At the r2SCAN meta-GGA level, a Cl-on-Se substitution (site 2 of 3) in ordered RbSbS₀.₅Se₁.₅ (P1, #1) (substitution level 1/12) shows a net magnetic moment of the simulation cell (spin only) of 1 μ_B and a largest local spin magnetic moment μ_spin of 0.302 μ_B.
At the GGA-PBEsol level, the (11-20) surface of BaIrGeO6 (P312) (5.1 Å film) (remark: not the ground state) shows a magnetic moment of 0.11 μB per atom.